[transition-state theory on rev-vdW-DF2//r2SCAN+rVV10] W(110) (clean surface), tetrakis(tert-butoxo)hafnium adsorbed on a full inhibitor layer of butanethiol (bound by BuSH → C4H9S* + ½ H2; 6.1 per nm²), supercell area 1.48 nm², p_gas = 10 Pa (remark: not checked against measurements; with estimated vibrations): log10 of the equilibrium site occupancy (fraction of sites) by the intact molecule at 250 °C, neglecting reactions = -12.6
[transition-state theory on r2SCAN+rVV10] disordered RuO2 on Ru(0001) with an OH density of 3.8 nm⁻² (ruthenium native-oxide model), H2 adsorbed on a full inhibitor layer of acetic acid (bound by AcOH + OH* → C2H3O2* + H2O; 3.8 per nm²), supercell area 1.57 nm², p_gas = 10 Pa (remark: this method missed its lab check on layers' densities and losses; one patch of a glass that a learned potential made): log10 of the equilibrium site occupancy (fraction of sites) by the intact molecule at 250 °C, neglecting reactions = -9.1